Simulation summary

Task: estimate the DD-RSH-CAM result for P on Si's site in Zn2SiO4 (I-42d).
Answer: (+1/0) CTL above the VBM 6.76 eV and (+1/0) CTL below the CBM 0.06 eV

Q: What does r²SCAN+U+rVV10 give for the (001) facet of NiSb2F12 (P-1) (outermost layer F, subsurface F, F and Sb)?
A: The E_surf is 0.1 J/m2.

Q: What does hybrid DFT (HSE06) give for the (101) facet of LaAgOS (P4/nmm) (outermost layer La, subsurface AgO, from the bulk band edges)?
A: The E_vac − E_CBM is 1.6 eV.

Task: estimate the r²SCAN with HSE06 band edges result for interstitial H in Ba2LaTaO6 (C2/m).
Answer: (+1/−1) CTL above the VBM 3.80 eV and (+1/−1) CTL below the CBM 1.30 eV

Q: What does DFT (r2SCAN) give for the (10-14) surface of RbYbO2 (R-3m) (ending in O over RbYb)?
A: The outward displacement of the outermost O atoms relative to the slab centre is -0.14 Å.

Q: What does r²SCAN+rVV10 give for the (110) facet of Cu2ZnSnTe2Se2 (C2) (outermost layer a half-occupied layer of Te, subsurface Zn)?
A: The work function is 5.3 eV.

Q: What does DFT (r2SCAN) give for the (10-11) facet of intermetallic ScAl3 (R-3m) (outermost layer Sc, subsurface Al)?
A: The work function is 4.0 eV.

Task: estimate the r²SCAN+rVV10 result for GeSb2Se4 (R-3m).
Answer: Sb–Se nearest-neighbor distance 2.78 Å and Ge–Se nearest-neighbor distance 2.81 Å

Q: What does hybrid DFT (HSE06) give for As on Ga's site in InGa7As8 (F-43m) (site 24g at 0.0 0.25 0.25) (remark: further charges may be stable)?
A: The (+2/+1) CTL above the VBM is 0.40 eV, the (+2/+1) CTL below the CBM is 0.65 eV, the (+1/0) CTL above the VBM is 0.74 eV and the (+1/0) CTL below the CBM is 0.31 eV.

Task: estimate the hybrid DFT (HSE06) result for the (0001) facet of NiF3 (nickel fluoride) (R-3) (outermost layer a half-occupied layer of Ni, subsurface 3 F, from the bulk band edges) (remark: The electron affinity lies outside the usual range, so it may be wrong).
Answer: E_vac − E_CBM 8.9 eV

Task: estimate the r²SCAN with HSE06 band edges result for Pt incorporated on the Si sublattice in α-quartz SiO2 (P3221).
Answer: PL FWHM (300 K, electron capture, initial charge 0) 0.74 eV

Q: What does r²SCAN with HSE06 band edges give for O on F's site in MgGaF5 (C2221) (site 4a at 0.66 0 0)?
A: The number of singly occupied orbitals in the +1 charge state is 2, the number of singly occupied orbitals in the 0 charge state is 1 and the number of singly occupied orbitals in the -1 charge state is 0.00.